Task: estimate the r²SCAN ΔSCF on r²SCAN+rVV10 geometries result for a surface Cu atom (bonded to 9 Cu, and to Si of the adsorbate; level with the adsorbate-free surface's top heavy atom; Cu-Cu 2.47 to 2.55 Å, Cu-adsorbate Si 2.74 Å) beside the adsorbed product of the step SiMe3* → SiMe2* + Me* (earlier: SiMe3(NMe2) dissociates at its bond to NMe2) on clean Cu(111) (coverage 1.14 per nm²) (remark: its lab check passed, but had no case like this; the product may have lower forms).
Answer: BE(Cu 2p3/2) relative to the Fermi edge with single-line experimental calibration 932.63 eV, binding energy offset of the copper 2p3/2 photoemission peak from the substrate's own peak -0.17 eV, Cu 2p3/2 XPS shift due to initial-state effects, measured from the substrate's own peak -0.33 eV and final-state term of ΔE$_{B}$(Cu 2p3/2) relative to the substrate peak 0.16 eV